[r2SCAN with HSE06 band edges] CsLiSO4 (Pnma), Mg on Li's site (remark: The perfect crystal gains by a distortion that a defect or a carrier set off in another calculation, so it is probably unstable at 0 K, and these numbers are for the undistorted form): full width at half maximum of the emission band at room temperature for hole capture at charge 0 = 0.80 eV
[r2SCAN with HSE06 band edges] monoclinic CaAlSiO4F (C2/c, #15), Ti(Al): full width at half maximum of the emission band at room temperature for hole capture at charge 0 = 0.80 eV
[r2SCAN with HSE06 band edges] orthorhombic CaIn2S4 (Cccm, #66), In(S), 8l Wyckoff site, x = 0.21, y = 0.93, z = 0 (remark: further charges may be stable): emission bandwidth at room temperature for electron capture by a center of charge +3 = 0.38 eV
[r2SCAN with HSE06 band edges] Bi2Si3O9 (P63/m), As on Si's site: full width at half maximum of the emission band at room temperature for hole capture at charge -1 = 0.76 eV
[r2SCAN with HSE06 band edges] tetragonal Ba3Hf2O7 (I4/mmm, #139), v(Hf): emission bandwidth at room temperature for electron capture by a center of charge -3 = 0.53 eV
[r2SCAN+rVV10 with HSE06 band edges] monoclinic SnSiSe3 (P21/c, #14), Si(i) (remark: further charges may be stable): emission bandwidth at room temperature for electron capture by a center of charge +2 = 0.43 eV
[r2SCAN with HSE06 band edges] La2O2(SO4) (C2/c), N on O's site, site 8f at 0.09 0.37 0.79: emission bandwidth at room temperature for electron capture by a center of charge 0 = 0.78 eV
[r2SCAN with HSE06 band edges] cubic double perovskite Ba2ScTaO6, Mg(Sc): emission bandwidth at room temperature for electron capture by a center of charge 0 = 0.65 eV
[r2SCAN with HSE06 band edges] wurtzite ZnO (P63mc, #186), P(O): full width at half maximum of the emission band at room temperature for hole capture at charge -1 = 0.41 eV
[r2SCAN with HSE06 band edges] Al2GeO4F2 (Pnma), Al on Ge's site (remark: further charges may be stable): emission bandwidth at room temperature for electron capture by a center of charge 0 = 0.84 eV
[hybrid DFT (HSE06)] baddeleyite-type HfO2, Nb(Hf): full width at half maximum of the emission band at room temperature for hole capture at charge 0 = 0.67 eV
[r2SCAN with HSE06 band edges] orthorhombic ScNbO4 (Pnc2, #30), F(O), 4c (0.19, 0.21, 0.29) (remark: further charges may be stable): full width at half maximum of the emission band at room temperature for hole capture at charge 0 = 0.66 eV
[r2SCAN with HSE06 band edges] monoclinic Ba8In8O19 (Cm, #8), C(O), Wyck. 4b, frac. coords. 0.28 0.39 0.22: emission bandwidth at room temperature for electron capture by a center of charge +3 = 0.47 eV
[r2SCAN with HSE06 band edges] double perovskite Ba2CaTeO6, v(Ca): emission bandwidth at room temperature for electron capture by a center of charge -1 = 0.71 eV
[r2SCAN with HSE06 band edges] trigonal MgGeTeO6 (P-31c, #163), Li(Mg) (remark: further charges may be stable): emission bandwidth at room temperature for electron capture by a center of charge 0 = 0.72 eV
[r2SCAN with HSE06 band edges] BaLa2PtO5 (P4/mbm), Pt vacancy (remark: further charges may be stable): emission bandwidth at room temperature for electron capture by a center of charge -1 = 0.50 eV